Computed values

We ran r2SCAN meta-GGA on CuNbN2 in R-3m and found that its ε_inf is 16.53, its frequency of the lowest Γ-point optical mode is 51 cm⁻¹ and its highest optical phonon frequency for q → 0 including the nonanalytic term is 777 cm⁻¹.
When SbBr2 in P4/nbm is calculated with r2SCAN+D4, the calculated min. direct gap is 0.66 eV.
We ran r2SCAN meta-GGA on NdNi2As2 in I4/mmm (remark: 4f moments left out) and found that its net spin moment is 0.00 μB/atom.
When KN3 in C2/m is calculated with r2SCAN meta-GGA, the net spin moment is 0.00 μB/atom.